(101) surface of α-cristobalite SiO2 with a single-silanol density of 4.9 nm⁻², C atom (in C4H12NO3Si; bonded to 3 H and C; one of 2 alike) of the adsorbed product of the step O-SiH2(NEt2)* + O3 → O-SiH(NEt2)(OOOH)* (earlier: SiH2(NEt2)2 binds at O-H and loses NEt2 as HNEt2), surface coverage 0.61 nm⁻² by PBEsol ΔSCF on r2SCAN+rVV10 geometries (remark: its lab check passed, but had no case like this; the product may have lower forms) → EB(C 1s) (adsorbate-free surface E_vac = 0, calibrated to one experimental line) 290.21 eV